{"formula": "HfV6Sn2Ge4", "sg": "P6/mmm", "xc": "r²SCAN", "D_calc [g/cm3]": 8.04, "cohesion energy [eV per atom]": 4.72, "total DOS at the Fermi energy [per eV per atom]": 0.471}
{"formula": "manganese oxyhydroxide", "sg": "Pc, no. 7", "measured": "MnO(OH) (phase not stated): density = 4.3 g/cm³", "xc": "r²SCAN", "D_calc [g/cm3]": 4.46, "E_compound − E_competing phases [meV/atom]": 28, "cohesion energy [eV per atom]": 4.49}
{"formula": "AgCu2NbSe4", "sg": "I-42m, no. 121", "xc": "vdW-DF-cx", "D_calc [g/cm3]": 6.12}
{"formula": "ordered In0.2Al0.8As", "sg": "P2_1, no. 4", "xc": "r²SCAN", "D_calc [g/cm3]": 4.16, "E_compound − E_competing phases [meV/atom]": 8, "cohesion energy [eV per atom]": 3.68}
{"formula": "zircon-type scandium vanadate", "sg": "I4_1/amd, no. 141", "measured": "density = 3600 kg/m³", "xc": "r²SCAN", "D_calc [g/cm3]": 3.78, "E_compound − E_competing phases [meV/atom]": -55, "cohesion energy [eV per atom]": 6.48}
{"formula": "CaCu2Ga", "sg": "Pmma, no. 51", "xc": "r²SCAN", "D_calc [g/cm3]": 5.61, "E_compound − E_competing phases [meV/atom]": 21, "cohesion energy [eV per atom]": 3.46, "total DOS at the Fermi energy [per eV per atom]": 0.39}
{"formula": "Li2PtSb", "sg": "P4/nmm, no. 129", "xc": "r²SCAN", "D_calc [g/cm3]": 8.39, "E_compound − E_competing phases [meV/atom]": 157, "cohesion energy [eV per atom]": 3.42, "total DOS at the Fermi energy [per eV per atom]": 0.34}
{"formula": "Ba2CoSe4", "sg": "P2/m, no. 10", "xc": "r2SCAN+rVV10", "D_calc [g/cm3]": 4.84, "E_compound − E_competing phases [meV/atom]": 156, "cohesion energy [eV per atom]": 4.26}
{"formula": "lithium tetrafluoronickelate(II)", "sg": "Imma, no. 74", "measured": "Li2NiF4 (inverse spinel, Fd-3m): density = 3.44 g/cm³", "xc": "r²SCAN", "D_calc [g/cm3]": 3.50, "E_compound − E_competing phases [meV/atom]": 6, "cohesion energy [eV per atom]": 4.39}
{"formula": "Co2Si2TiW", "sg": "P2_1/m, no. 11", "case": "nonmagnetic calculation", "xc": "r²SCAN", "D_calc [g/cm3]": 8.99, "cohesion energy [eV per atom]": 5.80, "total DOS at the Fermi energy [per eV per atom]": 0.44}
{"formula": "Ag2NaS4Sb", "sg": "I222, no. 23", "xc": "r2SCAN+rVV10", "D_calc [g/cm3]": 4.36, "E_compound − E_competing phases [meV/atom]": 59, "cohesion energy [eV per atom]": 3.22}
{"formula": "AlFeH2O4", "sg": "Fdd2, no. 43", "xc": "r²SCAN", "D_calc [g/cm3]": 4.06, "E_compound − E_competing phases [meV/atom]": 53, "cohesion energy [eV per atom]": 4.96}
{"formula": "beta-nickel oxyhydroxide", "measured": "NiO(OH) (β): density = 4.6 g/cm³", "xc": "r²SCAN", "D_calc [g/cm3]": 4.59, "E_compound − E_competing phases [meV/atom]": 12, "cohesion energy [eV per atom]": 4.22}
{"formula": "Br6Hg2Mn", "sg": "P-31m, no. 162", "xc": "r2SCAN+rVV10", "D_calc [g/cm3]": 6.06, "E_compound − E_competing phases [meV/atom]": 19, "cohesion energy [eV per atom]": 2.29}
{"formula": "BeCl6CuK2", "sg": "P2_1/m, no. 11", "xc": "r2SCAN+rVV10", "D_calc [g/cm3]": 2.44, "cohesion energy [eV per atom]": 3.47}
{"formula": "LiMnSe2", "sg": "P-3m1, no. 164", "xc": "r²SCAN", "D_calc [g/cm3]": 4.81, "E_compound − E_competing phases [meV/atom]": 10, "cohesion energy [eV per atom]": 3.48, "total DOS at the Fermi energy [per eV per atom]": 0.43}